{"formula": "CaBaTe2", "sg": "R3m", "xc": "r²SCAN", "a-axis lattice constant [angstrom]": 4.657, "unit-cell edge length c [angstrom]": 24.29, "volumetric mass density [g/cc]": 4.724, "mean nearest-neighbour (NN) spacing [angstrom]": 3.296}